First-principles data

[r²SCAN+rVV10] non-crystalline SiO2 with 4.1 surface OH groups per square nanometer, reaction [C2H3O2]* + Hf(OiPr)4 → OiPr* + [C2H3O2]Hf(OiPr)3 (Hf(OiPr)4 = tetraisopropoxohafnium) at a full inhibitor layer of acetic acid (bound by AcOH + OH* → C2H3O2* + H2O; 3.4 per nm²), 1.45 nm² surface unit cell (remark: an unconfirmed saddle; one patch of a glass that a learned potential made; the slab has a lower form): q_Bader of the reacting Si atom at the transition state = 3.32 e, q_Bader of the reacting Hf atom at the transition state = 2.67 e